Simulation summary

B3LYP-D4/C-PCM with no outer waters predicts that aqueous [Fe(HS)(H2O)5]²⁺ (octahedral, sextet; ligand, in any protonation state: sulfide) has a bond length from Fe to HS of 2.297 Å, a shortest Fe–O(aqua) bond length of 2.087 angstrom and a Fe–H2O bond length (max) of 2.182 angstrom.